Q: What does r2SCAN+rVV10 give for Mg/Hf co-substituted wurtzite-type AlN with cation fractions x_Mg = 25% and x_Hf = 25% and the dopants segregated into completely filled [0001] columns (stress-free, Al24Mg12Hf12N48 cell, uniform polarization reversal through the layered hexagonal structure) (remark: not checked against measurements)?
A: The switching barrier is 51.9 meV per formula unit, the energy of the reversed state relative to the start, with the dopants left in place is -1.5 meV per formula unit and the spontaneous polarization (half the charge switched along c) is 92.6 μC/cm².

Q: What does PBEsol on HSE06 geometries give for La on Al's site next to interstitial O in α-Al2O3 (space group R-3c) (charge -1, spin 1/2, about C1 symmetry, nucleus: La with 10 O at 2.16 to 2.97 Å, part of the defect, 2.44 Å from the atom with the most spin) (remark: this charge is never the stable one; the isotropic part lacks core polarization)?
A: The isotropic ¹³⁹La hyperfine coupling a is -4.07 MHz and the axial ¹³⁹La hyperfine coupling b (A∥ = a + 2b) is 4.20 MHz.

Task: estimate the r2SCAN meta-GGA result for an O atom (bonded to 4 Zn; 3.33 Å from the defect) at an O vacancy with one H 2.6 Å away (charge +1; as H on metal; the missing O was bonded to 1 In and 3 Zn; the metals nearest to the vacant site are Zn at 2.4 Å, Zn at 2.6 Å, Zn at 2.7 Å, In at 2.9 Å and Zn at 3.1 Å) in amorphous InZnO_x (In/Zn = 1/5) (remark: not checked against measurements; a learned potential made the glass; includes a lasting rearrangement of the glass; without the cell's charged background, about 0.2 eV higher per unit of positive charge; with the core hole its sign may differ).
Answer: initial-state O 1s binding-energy shift (relative to its element's mean in the defect-free film) 0.91 eV and initial-state O 1s binding-energy shift (relative to the same atom without the defect) 0.36 eV

Task: estimate the rev-vdW-DF2 result for the band of the wag of CH2 bonded to C and N (one mode per cell) at the reacting site before the step O-Hf(NEtMe)(OH)2* + H2O → O-Hf(OH)3* + HNEtMe (earlier: Hf(NEtMe)4 binds at O-H and loses NEtMe as HNEtMe, then H2O replaces the grafted group's NEtMe with OH, releasing HNEtMe (twice)) on α-cristobalite SiO2(101) with a single-silanol density of 4.9 nm⁻² (1.6 nm² cell) (remark: such values missed their lab check in r2SCAN+rVV10).
Answer: harmonic wavenumber 1332 cm-1

Task: estimate the r2SCAN+rVV10 result for a substrate-free ZrO2 film with a thickness of 6 cation layers, cut parallel to the (001) plane of the polar Pca21 crystal (polar axis c, 1×2 cell, with 2 × (OH⁻ added on the positive face and H⁺ added on the negative face), doped with 1 Al for Zr and 1 F for O per 53 Å² cell, dopants in the middle layers) (remark: not checked against measurements; includes a rearrangement of a face; sensitive to the arrangement of H; its sign can depend on which middle layer the dopants took).
Answer: change on doping in the vacuum-level step (polarization's positive face minus polarization's negative face) -1.47 eV

Q: What does HSE06 hybrid DFT give for a near-interface Ga dangling bond with three N back-bonds at SiO2 on both polar faces of GaN (0.7 Å into the GaN from interface 1, the Ga face, (0001), of GaN against SiO2, total charge 0, reaction: Ga• + HF → Ga-F + H) (remark: one path at one site in one model; an end point may not be fully relaxed; may include a change elsewhere in the stack; not checked against measurements)?
A: The reaction energy from separated reactants to separated products is 0.66 eV.

Task: estimate the HSE06 hybrid DFT result for a silicon–hydrogen defect pair (Si(N)–H(i)) in beta-silicon nitride (on the N site with 3 Si neighbours at a mean 1.74 Å, net spin 0 μB at charge 0 and 1 μB at charge -1) (remark: one charge is never the lowest (negative U)).
Answer: mass-weighted displacement ΔQ between the charge states (0/-1) 3.59 amu^½ Å and largest displacement of an atom between the charge states (0/-1) 1.18 Å

Task: estimate the rev-vdW-DF2 result for the reaction Mo((CH3)3CN)2(N(CH3)2)2* → Mo((CH3)3CN)2(CH3NCH2)(N(CH3)2)* + H* on Si-terminated tetragonal MoSi2(112) precovered with 3.6 I per nm² (1.65 nm² cell) (remark: this method missed its lab check on clean surfaces' barriers; any barrier to entering the layer is left out).
Answer: energy of the transition state relative to the gas-phase reactant -0.98 eV

Task: estimate the PBEsol ΔSCF on r2SCAN+rVV10 geometries result for a surface Ti atom (bonded to 5 N, and to O of the adsorbate; level with the adsorbate-free surface's top heavy atom) beside intact adsorbed WOCl4 on bare TiN (100) substrate (coverage 0.86 per nm²) (remark: its lab check passed, but had no case like this; its calibration, in a metal, may not carry over).
Answer: core-level Ti 2p3/2 binding energy (from the Fermi level, calibrated to one measured line) 454.97 eV

Q: What does r2SCAN meta-GGA give for a fluorine atom occupying a phosphorus lattice site in zinc blende boron phosphide (charge -1, 1 unpaired electron, F relaxed off the site)?
A: The on-site force constant of F (softest direction) is 3.5 eV/Å², the on-site force constant of F (intermediate direction) is 3.7 eV/Å² and the on-site force constant of F (stiffest direction) is 26.8 eV/Å².

Q: What does transition-state theory with Eckart tunneling on PW6B95-D3(BJ)//ωB97X-D3(BJ) give for the gas-phase insertion MoCp2Cl2 + SiCl2 → Mo(SiCl3)Cp2Cl (remark: the same calculation in ωB97M-V missed its lab check on rates; spin-contaminated; may be far slower at low pressure)?
A: The log10 of the rate constant in cm³ molecule⁻¹ s⁻¹ (100 °C, high-pressure limit) is -15.2, the log10 of the rate constant in cm³ molecule⁻¹ s⁻¹ (200 °C, high-pressure limit) is -15.5, the log10 of the rate constant in cm³ molecule⁻¹ s⁻¹ (300 °C, high-pressure limit) is -15.6 and the log10 of the rate constant in cm³ molecule⁻¹ s⁻¹ (400 °C, high-pressure limit) is -15.6.

Task: estimate the r2SCAN ΔSCF on r2SCAN+rVV10 geometries result for a C atom (bonded to 3 H and N) of intact adsorbed HNEtMe on surface-hydroxylated m-HfO2(-111) (2.3 OH_t and 2.3 OH_br per nm²) (coverage 0.76 per nm²) (remark: its lab check passed, but had no case like this).
Answer: core-level C 1s binding energy (from the vacuum level of the adsorbate-free surface, calibrated to one measured line) 290.57 eV

Q: What does HSE06 on r2SCAN geometries give for an O atom (bonded to 1 In and 2 Ga; 3.03 Å from the defect) at an O vacancy holding two H (charge 0; as two H on metals; the missing O was bonded to 3 Ga; nearest metals Ga at 1.6 Å, Ga at 2.1 Å, Ga at 2.4 Å, In at 3.3 Å and Ga at 3.4 Å) in amorphous InGaO_x (In/Ga = 1/1) (remark: such values missed their lab check; a learned potential made the glass; includes a lasting rearrangement of the glass)?
A: The quadrupole coupling C_Q of ¹⁷O is 5.19 MHz.

Q: What does ωB97M-V/SMD//B3LYP-D4 give for the first transition state in the aqueous cleavage of the Ti-N bond of Ti(OOH)(OH)2-NHTi(OH)3 (a cluster model of titanium nitride in peroxide) by H3PO4 (3 further explicit waters, etchant at 1 mol/L, a path on which the metal first binds the new group; at this point: Ti-O forms)?
A: The Ti-O Wiberg bond order (forming bond) is 0.16.

Q: What does ωB97X-D3(BJ) give for gaseous WOCl4(thf) (name: tetrachlorooxo(tetrahydrofuran)tungsten)?
A: The zero-point energy is 3.526 eV.

Task: estimate the r2SCAN+rVV10 result for the reaction C2H5* + H* → C2H6(g) (recombinative desorption) at two top atoms that face each other across a trough (Ga-C2H5 and P-H) on otherwise pristine GaP(110) surface (1.25 nm² cell) (remark: this method missed its lab check on barriers).
Answer: activation barrier 1.18 eV and reverse barrier (from the adsorbed products) 1.70 eV